First-principles data

Formula  Symmetry  System  Method  Remark  Result
Ag₈Ge  No. 139  (100) face, 4.3 Å slab  r2SCAN  -  mean nearest-neighbor separation 2.799 Å; slab thickness between the outermost nuclei 2.781 Å; closest atom–atom distance 2.758 Å
SrMnF₆  No. 166  point defect S_F, on 1 of 24 sublattice sites  r2SCAN  -  maximum local spin moment 2.611 Bohr magnetons
NiZnAl4  I41/amd  (110) surface, 4.1 Å film  PBEsol  -  specific surface energy 1.38 J/m2
LaOBr  -  film, in (101) orientation,, thickness ≈ 14 Å  PBEsol  -  E_vac − E_VBM 4.37 eV
Rh5Pt  P4/mmm  (110) surface, 3.8 Å film  r2SCAN  -  mean nearest-neighbor separation 2.580 Å; slab thickness between the outermost nuclei 1.888 Å; closest atom–atom distance 2.555 Å
TiMoC  No. 160  (112̄0) face, 4.5 Å slab  MS-PBEl  -  work function Φ 3.38 eV
HfTaGaC  No. 164  point defect Ge_Ga, on 1 of 8 sublattice sites  optPBE-vdW  -  DOS within ~0.4 eV of E_F 0.330 states/eV per atom
B₅P₂AsSb₂  No. 44  (010) face, 6.8 Å slab  PBEsol  -  specific surface energy 1.50 J/m2
SrTeH2F4  P-1  -  PBEsol  -  formation enthalpy -1.70 eV per atom
GaAl₂As₃  No. 31  (100) face, 4.0 Å slab  HSE06  -  E_vac − E_VBM 5.99 eV
V6Fe7  R-3m  (10-11) surface, 3.9 Å film  PBEsol  doubtful  magnetic moment 0.58 Bohr magnetons per atom
BaTiS₄  No. 15  (001) face, 5.6 Å slab  PBEsol  -  specific surface energy 0.25 J/m2
Mg₄Zn₃  No. 191  point defect Cd_Mg (14-fold site), on 1 of 24 sublattice sites  HSE03  -  DOS within ~0.4 eV of E_F 0.283 states/eV per atom
LuPb2  I4/mmm  (100) surface, 5.8 Å film  PBEsol  -  DOS within ~0.2 eV of E_F 1.101 states/eV per atom
TiPd  -  (010) film, about 11 Å thick (on the ordered crystal's own axes)  BEEF-vdW  -  DOS within ~0.2 eV of E_F 1.417 states/eV per atom
CaFeCoC2  I-4m2  Cd substituting for Ca, 1 in 5  r2SCAN  -  ΔE_sub 3.05 eV